Relaxed structures from a DFT study of Te on P's site at the In core of the 30° Shockley partial in InP (F-43m)

They can include metastable forms and reference structures, such as a clean host or a free molecule. Learned potentials proposed many of the starting structures, and made any amorphous part.

The defect in the dipole's cell (In288P287Te, charge +2, net moment 1 μB), relaxed in r2SCAN:
576
Lattice="22.3452 -20.4671 0.9988 21.172 20.4671 -0.9253 0 0 16.707" pbc="T T T"
P 13.017 9.767 -0.389
In 27.541 7.23 -0.255
P 27.512 9.781 -0.255
In 15.444 10.614 -0.269
In 29.907 10.646 -0.341
P 17.896 6.386 -0.226
P 25.14 6.378 -0.194
In 20.313 7.226 -0.191
P 20.286 9.782 -0.205
In 22.699 10.629 -0.201
P 15.477 13.18 -0.241
P 22.703 13.184 -0.161
In 17.905 14.03 -0.166
In 25.108 14.037 -0.197
In 25.207 3.826 -0.134
P 18.001 16.589 -0.053
P 25.134 16.591 -0.113
In 15.858 0.44 0.033
In 22.932 0.417 0.026
In 20.421 17.47 -0.047
P 13.522 -0.482 0.139
In 13.547 -3.036 0.293
In 27.965 -2.983 0.251
P 30.523 -7.241 0.401
P 32.981 -3.751 0.402
In 11.177 -6.566 0.484
In 32.935 -6.348 0.501
P 11.227 -4.052 0.494
P 8.738 -7.282 0.621
In 6.351 -3.007 0.739
In 35.428 -2.937 0.864
P 6.396 -0.444 0.874
In 4.065 0.469 0.995
P 42.975 -0.439 1.103
In 40.59 0.434 1.171
P 4.41 3.003 1.246
P 35.66 -0.398 1.261
In 6.863 3.829 1.306
P 6.923 6.387 1.422
In 35.965 3.924 1.514
P 9.977 -0.639 1.631
P 35.976 6.461 1.556
In 9.361 7.194 1.62
P 11.894 2.917 1.719
P 33.548 3.163 1.718
In 31.142 7.297 1.701
P 31.131 9.837 1.731
In 11.796 10.655 1.669
In 14.305 3.817 1.847
P 14.249 6.374 1.769
P 28.757 6.406 1.832
P 16.66 9.781 1.83
In 26.31 10.633 1.839
In 28.799 3.856 1.892
P 21.523 6.378 1.905
In 16.672 7.221 1.855
In 23.931 7.227 1.894
P 23.904 9.781 1.884
In 19.081 10.626 1.885
P 19.1 13.185 1.925
P 26.307 13.186 1.876
In 21.515 14.041 1.939
P 31.307 -0.446 2.049
P 19.181 2.975 1.953
P 26.417 2.975 1.96
In 21.59 3.824 1.968
P 21.582 16.599 2.038
In 23.992 17.469 2.005
P 24.169 -0.44 2.112
In 12.246 0.406 2.143
In 19.341 0.427 2.133
In 26.559 0.425 2.077
In 21.952 -16.613 2.249
P 16.944 -0.429 2.184
In 33.544 0.688 2.151
P 19.542 -17.476 2.295
P 22.01 -14.057 2.335
In 24.427 -13.209 2.342
In 21.991 -6.391 2.34
P 21.92 -3.837 2.264
In 17.097 -2.981 2.297
In 24.325 -2.99 2.274
In 17.213 -13.178 2.395
P 17.204 -10.629 2.426
P 24.446 -10.65 2.373
In 19.613 -9.788 2.376
In 26.865 -9.81 2.42
P 19.582 -7.235 2.358
P 26.855 -7.247 2.388
In 14.751 -6.402 2.447
P 14.706 -3.847 2.407
P 29.233 -3.835 2.358
In 31.655 -2.974 2.431
In 29.272 -6.4 2.468
In 9.965 -3.103 2.477
P 31.728 -10.693 2.565
In 12.375 -9.812 2.565
P 12.356 -7.266 2.609
P 34.168 -7.23 2.605
In 7.535 -6.435 2.717
In 36.604 -6.413 2.83
P 7.563 -3.885 2.777
In 7.83 0.428 2.803
P 36.668 -3.847 2.923
In 39.121 -3.01 3.021
P 2.981 -0.439 3.103
P 39.372 -0.458 3.234
In 0.597 0.439 3.164
In 37.008 0.419 3.327
P 8.138 2.928 3.378
P 37.118 2.983 3.565
In 10.596 3.718 3.747
P 10.587 6.304 3.729
In 34.777 7.284 3.662
In 32.34 4.013 3.808
P 32.345 6.529 3.797
In 13.003 7.203 3.836
P 13.01 9.781 3.775
In 29.925 10.662 3.832
In 27.544 7.255 3.92
P 27.522 9.804 3.92
In 15.435 10.63 3.905
P 15.459 13.199 3.932
P 15.528 2.965 3.97
P 30.011 2.994 3.97
In 17.953 3.814 4.028
In 25.202 3.833 4.039
P 17.89 6.372 3.954
P 25.147 6.385 3.98
In 20.308 7.219 3.989
P 20.292 9.777 3.972
In 22.704 10.632 3.977
P 22.721 13.19 4.015
In 17.889 14.037 4.011
In 25.13 14.051 3.98
In 30.085 0.433 4.125
P 22.807 2.973 4.064
P 17.951 16.597 4.114
P 25.202 16.612 4.062
In 20.376 17.464 4.127
P 27.723 -0.451 4.199
P 20.575 -0.437 4.207
In 15.66 0.421 4.237
In 22.963 0.424 4.188
P 23.137 -17.472 4.336
In 25.559 -16.612 4.342
In 20.705 -2.988 4.343
In 18.348 -16.611 4.393
P 25.63 -14.056 4.435
In 20.806 -13.202 4.428
P 23.204 -7.243 4.436
In 18.375 -6.393 4.449
P 18.309 -3.841 4.379
P 25.556 -3.847 4.376
In 27.968 -2.996 4.416
P 13.221 -0.437 4.369
P 18.395 -14.054 4.471
In 28.055 -13.215 4.502
P 28.089 -10.651 4.518
P 20.814 -10.645 4.462
In 16.002 -9.793 4.525
In 23.228 -9.8 4.457
P 15.973 -7.245 4.518
In 25.619 -6.404 4.463
P 32.996 -3.758 4.541
In 13.475 -2.987 4.475
P 13.601 -10.647 4.621
In 30.515 -9.811 4.632
P 30.529 -7.232 4.57
In 11.114 -6.356 4.671
In 32.95 -6.349 4.666
P 11.058 -3.767 4.689
P 8.734 -7.255 4.797
In 6.444 -3 4.908
In 35.453 -2.992 5.012
P 6.744 -0.44 4.997
In 4.301 0.427 5.136
P 42.883 -0.443 5.289
In 33.547 0.679 5.313
P 35.786 -0.459 5.411
In 40.502 0.436 5.366
P 4.45 2.982 5.412
In 6.889 3.812 5.463
P 6.935 6.376 5.585
In 35.97 3.918 5.666
P 35.976 6.456 5.738
In 9.366 7.195 5.787
In 11.797 10.657 5.841
P 11.843 2.883 5.926
P 33.562 3.139 5.852
P 14.235 6.351 5.943
In 31.134 7.309 5.906
P 31.128 9.847 5.914
In 14.276 3.786 6.032
In 28.783 3.866 6.035
P 28.749 6.413 6.002
In 16.66 7.212 6.028
P 16.654 9.775 5.997
In 26.309 10.626 6.02
P 19.189 2.974 6.129
P 26.404 2.977 6.132
In 21.597 3.822 6.147
P 21.527 6.376 6.082
In 23.935 7.224 6.071
P 23.904 9.777 6.063
In 19.077 10.621 6.056
P 19.101 13.181 6.09
P 26.301 13.177 6.061
In 21.517 14.041 6.107
P 31.42 -0.399 6.186
P 21.587 16.6 6.188
In 23.997 17.478 6.155
P 16.967 -0.438 6.282
P 24.135 -0.445 6.299
In 19.359 0.425 6.27
In 26.514 0.426 6.268
In 21.934 -16.611 6.429
P 21.907 -3.842 6.445
In 24.309 -2.995 6.439
P 19.52 -17.477 6.474
P 22.002 -14.055 6.512
In 24.418 -13.201 6.519
P 24.444 -10.643 6.549
P 19.577 -7.237 6.542
In 21.986 -6.396 6.52
P 14.708 -3.856 6.535
P 29.243 -3.821 6.527
In 17.098 -2.989 6.456
In 31.666 -2.939 6.536
In 17.212 -13.18 6.572
P 17.202 -10.631 6.61
In 19.611 -9.791 6.556
In 26.866 -9.805 6.597
P 26.859 -7.241 6.562
In 14.757 -6.409 6.605
In 29.277 -6.39 6.631
In 12.105 0.399 6.565
P 31.73 -10.693 6.736
In 12.374 -9.816 6.702
P 12.359 -7.271 6.698
P 34.165 -7.228 6.783
In 7.53 -6.451 6.907
In 9.93 -3.103 6.918
In 36.598 -6.404 7.015
P 7.532 -3.905 7
P 36.644 -3.836 7.128
In 39.094 -2.993 7.201
P 3.009 -0.427 7.188
In 7.685 0.444 7.231
In 0.617 0.438 7.273
P 39.281 -0.436 7.439
In 36.898 0.477 7.567
P 8.093 2.963 7.58
P 9.935 -0.63 7.743
P 37.095 3.02 7.752
In 34.762 7.296 7.84
In 10.563 3.736 7.943
P 10.577 6.316 7.907
P 13.018 9.769 7.937
In 32.348 3.917 7.971
P 32.355 6.462 7.961
In 13.002 7.195 8.008
In 29.908 10.646 8.016
P 15.557 2.973 8.143
P 29.98 3.033 8.125
P 17.897 6.386 8.127
In 27.542 7.229 8.107
P 20.287 9.782 8.149
P 27.513 9.78 8.102
In 15.441 10.625 8.077
P 15.471 13.194 8.101
In 30.122 0.503 8.206
P 22.808 2.967 8.248
In 17.968 3.834 8.2
In 25.208 3.825 8.224
P 25.141 6.376 8.162
In 20.315 7.226 8.165
In 22.7 10.628 8.154
P 22.703 13.184 8.192
In 17.902 14.037 8.178
In 25.109 14.037 8.158
P 25.135 16.591 8.24
P 27.759 -0.434 8.339
P 17.99 16.597 8.256
In 20.412 17.472 8.289
P 20.531 -0.433 8.395
In 15.86 0.439 8.389
In 22.931 0.416 8.379
P 23.144 -17.474 8.499
In 25.568 -16.616 8.499
P 25.532 -3.85 8.541
In 20.694 -2.984 8.524
P 13.524 -0.481 8.494
In 18.336 -16.609 8.575
P 25.632 -14.059 8.599
In 20.802 -13.203 8.608
P 20.815 -10.647 8.639
In 23.227 -9.803 8.635
P 23.206 -7.246 8.612
In 18.361 -6.388 8.628
In 25.62 -6.407 8.636
P 18.29 -3.833 8.56
In 13.549 -3.036 8.648
In 27.926 -2.983 8.552
P 18.392 -14.054 8.65
In 28.061 -13.231 8.668
P 28.089 -10.663 8.692
In 15.986 -9.789 8.704
P 15.954 -7.235 8.7
P 30.522 -7.243 8.738
P 32.985 -3.752 8.674
P 13.574 -10.621 8.798
In 30.515 -9.825 8.805
In 11.177 -6.566 8.839
In 32.932 -6.345 8.832
P 11.228 -4.052 8.85
P 8.739 -7.283 8.976
In 6.352 -3.008 9.093
In 35.425 -2.908 9.202
P 6.396 -0.445 9.226
In 4.064 0.467 9.346
P 42.953 -0.436 9.442
In 40.562 0.433 9.501
P 35.62 -0.381 9.614
P 4.41 3.001 9.599
In 6.863 3.826 9.659
P 6.922 6.383 9.775
In 35.926 3.91 9.863
P 35.97 6.452 9.908
P 9.978 -0.64 9.986
P 33.525 3.131 10.048
In 9.361 7.189 9.971
In 11.808 10.623 10.004
P 11.894 2.918 10.072
P 14.248 6.377 10.118
In 31.145 7.29 10.062
P 31.133 9.832 10.086
In 14.304 3.819 10.198
P 28.762 6.392 10.187
In 16.671 7.223 10.205
P 16.657 9.784 10.176
P 23.905 9.78 10.24
In 19.079 10.63 10.235
In 26.311 10.63 10.197
P 26.307 13.184 10.231
P 31.234 -0.369 10.321
P 19.184 2.975 10.309
P 26.423 2.972 10.316
In 21.594 3.822 10.326
In 28.814 3.839 10.257
P 21.525 6.376 10.26
In 23.934 7.225 10.252
P 19.097 13.191 10.271
In 21.514 14.045 10.288
In 26.559 0.423 10.427
P 21.573 16.603 10.38
In 23.986 17.47 10.354
In 31.447 -2.871 10.457
P 16.948 -0.428 10.54
P 24.169 -0.443 10.467
In 12.246 0.407 10.497
In 19.346 0.426 10.491
P 19.53 -17.479 10.642
In 21.942 -16.617 10.598
P 21.919 -3.839 10.618
In 24.325 -2.992 10.626
P 22.004 -14.061 10.687
In 17.205 -13.183 10.749
In 24.421 -13.215 10.693
P 24.438 -10.656 10.725
In 19.61 -9.791 10.729
P 26.844 -7.258 10.739
P 19.581 -7.237 10.712
In 21.99 -6.393 10.694
P 29.136 -3.863 10.683
In 17.1 -2.981 10.653
In 33.518 0.665 10.671
P 17.202 -10.633 10.779
In 26.857 -9.821 10.769
In 14.752 -6.402 10.801
In 29.263 -6.427 10.796
P 14.708 -3.847 10.762
In 9.965 -3.104 10.832
P 31.728 -10.698 10.916
In 12.375 -9.814 10.921
P 34.187 -7.258 10.926
P 12.357 -7.267 10.964
In 7.535 -6.436 11.073
P 7.562 -3.886 11.132
In 36.619 -6.416 11.188
P 36.71 -3.844 11.246
In 7.828 0.426 11.157
In 39.163 -3.006 11.348
P 2.972 -0.438 11.451
In 0.586 0.437 11.506
P 39.381 -0.455 11.581
In 37.011 0.419 11.665
P 8.137 2.926 11.732
P 37.107 2.986 11.91
In 34.776 7.28 12.017
In 10.595 3.716 12.1
P 10.586 6.302 12.083
P 13.01 9.775 12.129
In 32.382 3.994 12.169
P 32.349 6.516 12.153
In 13.004 7.196 12.189
In 29.927 10.657 12.188
P 15.527 2.967 12.324
P 30.038 2.978 12.33
P 17.888 6.373 12.305
P 25.153 6.38 12.337
In 20.307 7.222 12.342
In 27.553 7.244 12.277
P 20.288 9.78 12.324
P 27.525 9.796 12.275
In 15.437 10.618 12.257
In 22.702 10.634 12.33
P 15.472 13.189 12.281
In 25.127 14.053 12.333
P 22.816 2.971 12.422
In 17.952 3.816 12.381
In 25.213 3.826 12.398
P 22.717 13.194 12.367
In 17.9 14.041 12.365
P 25.195 16.614 12.414
In 30.099 0.408 12.491
P 17.958 16.601 12.466
In 20.384 17.465 12.479
P 20.585 -0.437 12.565
P 27.724 -0.444 12.559
In 15.66 0.422 12.59
In 22.976 0.422 12.551
P 23.13 -17.475 12.685
In 18.333 -16.611 12.741
In 25.552 -16.618 12.693
P 18.315 -3.84 12.734
P 25.552 -3.85 12.734
In 20.713 -2.988 12.701
P 13.222 -0.437 12.723
P 18.393 -14.055 12.823
P 25.623 -14.062 12.787
In 20.803 -13.203 12.781
P 20.812 -10.645 12.815
In 23.226 -9.801 12.811
P 23.204 -7.244 12.79
In 18.377 -6.393 12.803
In 25.62 -6.407 12.818
Te 33.016 -3.712 12.838
In 13.475 -2.987 12.829
In 27.955 -2.979 12.778
In 28.048 -13.23 12.855
P 28.073 -10.667 12.872
In 16.003 -9.794 12.879
P 30.489 -7.267 12.925
P 15.975 -7.245 12.872
P 13.603 -10.65 12.975
In 30.498 -9.849 12.986
In 32.949 -6.602 13.028
In 11.114 -6.357 13.025
P 11.058 -3.768 13.043
P 8.734 -7.258 13.152
In 6.438 -3 13.26
P 6.738 -0.44 13.35
In 35.784 -2.894 13.415
In 4.295 0.426 13.487
In 33.592 0.645 13.48
P 42.891 -0.443 13.642
In 40.511 0.438 13.716
P 35.881 -0.402 13.822
P 4.446 2.98 13.764
In 6.886 3.809 13.817
P 6.932 6.372 13.939
In 35.961 3.908 14.022
P 35.982 6.451 14.091
In 9.364 7.187 14.143
P 33.578 3.092 14.22
In 11.805 10.619 14.214
P 11.842 2.883 14.279
P 14.232 6.353 14.3
In 31.142 7.3 14.26
P 31.131 9.839 14.269
In 14.274 3.787 14.386
In 28.809 3.846 14.393
P 21.526 6.377 14.433
P 28.758 6.398 14.36
In 16.659 7.209 14.381
In 23.935 7.224 14.422
P 16.653 9.772 14.353
P 23.903 9.778 14.414
In 19.076 10.622 14.41
In 26.309 10.625 14.37
P 19.101 13.183 14.447
P 26.299 13.177 14.413
P 19.189 2.975 14.481
P 26.421 2.974 14.493
In 21.597 3.823 14.499
In 21.518 14.043 14.462
P 21.583 16.602 14.548
In 23.994 17.478 14.511
P 16.968 -0.438 14.635
P 31.468 -0.347 14.578
In 19.36 0.426 14.623
In 26.543 0.425 14.646
P 24.157 -0.443 14.665
P 19.518 -17.474 14.822
In 21.931 -16.611 14.779
P 21.919 -3.839 14.804
In 17.099 -2.988 14.808
In 24.325 -2.993 14.808
P 22.002 -14.055 14.865
In 17.214 -13.18 14.925
In 24.417 -13.201 14.873
P 24.443 -10.643 14.903
In 19.613 -9.789 14.91
P 19.581 -7.235 14.896
P 26.86 -7.241 14.918
In 21.99 -6.393 14.876
P 14.709 -3.857 14.888
P 29.222 -3.829 14.893
In 12.103 0.399 14.917
P 17.204 -10.63 14.964
In 26.863 -9.806 14.954
In 14.758 -6.409 14.958
In 29.28 -6.4 15.009
P 31.728 -10.701 15.094
In 12.375 -9.818 15.055
P 12.36 -7.273 15.052
In 31.568 -2.833 15.115
P 34.182 -7.264 15.174
In 7.528 -6.45 15.259
In 9.928 -3.103 15.27
In 36.623 -6.436 15.37
P 7.529 -3.905 15.352
P 36.72 -3.872 15.545
P 3.01 -0.427 15.543
In 39.157 -2.995 15.59
In 0.619 0.439 15.63
In 7.682 0.443 15.584
P 39.338 -0.439 15.816
In 36.974 0.495 15.944
P 8.092 2.962 15.934
P 9.933 -0.63 16.095
P 37.116 3.036 16.11
In 34.767 7.296 16.187
In 10.562 3.734 16.297
In 32.372 3.909 16.303
P 10.577 6.314 16.264
P 32.363 6.457 16.322
In 13.001 7.193 16.371
P 15.555 2.973 16.496
P 30.003 3.029 16.503
In 30.179 0.498 16.616
P 22.807 2.969 16.599
In 17.966 3.834 16.552
P 20.532 -0.432 16.747
P 27.805 -0.433 16.722
P 23.143 -17.473 16.852
In 18.355 -16.6 16.932
In 25.567 -16.615 16.852
P 18.292 -3.832 16.912
P 25.56 -3.84 16.911
In 20.695 -2.983 16.877
P 25.633 -14.058 16.953
P 18.401 -14.046 17.004
In 20.81 -13.197 16.962
In 28.061 -13.229 17.023
P 28.09 -10.661 17.047
P 20.82 -10.642 16.993
In 23.232 -9.797 16.991
P 23.213 -7.24 16.967
In 18.362 -6.387 16.981
In 25.627 -6.399 16.995
In 15.988 -9.788 17.056
P 15.955 -7.234 17.053
P 13.576 -10.621 17.152
In 30.515 -9.823 17.164
